We ran r²SCAN on the hafnium copper germanide Hf4CuGe (I422) and found that its formation energy from the elements is -0.4 eV per atom.